Compound; Symmetry; Case; experiment; Theory; Remark; Electron band mass [mₑ]
Na3LiAl4O8; C2; -; -; r²SCAN; -; 0.45
scandium oxide (Sc2O3); R-3c; under an applied pressure of 6 GPa; -; GGA-PBEsol; -; 1.61
24R-SiC; R3m; at 4 GPa; SiC (alpha, wurtzite, P63mc) at ambient pressure: electron mass 0.6 m_e (300 K); r²SCAN; -; 0.46
WMo3Te8; Pmm2; +1.6% biaxial strain in the (010) plane, other dimensions held; -; rev-vdW-DF2; doubtful; 0.56
indium monosulfide (InS); -; sheet, using the InSe cell parameters; -; GGA-PBEsol; -; 0.44
ScAlN2; Pna21; -; -; GGA-PBEsol; doubtful; 1.33
yttrium zirconate pyrochlore; -; -2.4% (001) biaxial strain; -; GGA-PBEsol; -; 0.70
InAlO3; R32; -; -; GGA-PBEsol; -; 0.25
PbPS3; P21/c; using the PbPSe3 cell parameters; -; LDA; -; 0.65
NaI; Fm-3m; -1% biaxial strain in the (111) plane; -; GGA-PBEsol; -; 0.26
MgCd2Se3; Imm2; -; -; GGA-PBE; -; 0.12
Al2PAs; P3m1; -; -; GGA-PBEsol; -; 0.32
W4S3Se5; P3m1; +2% biaxial strain in the (0001) plane, other dimensions held; -; revTPSS; -; 0.41
Na2ZnSe2; Ibam; -; -; GGA-PBE; -; 0.18
HfPtS4; P2/m; -; -; GGA-PBE; -; 0.44
Na2Nb2O3Se3; R3; using the Na2Nb2O3S3 cell parameters; -; GGA-PBE; -; 0.68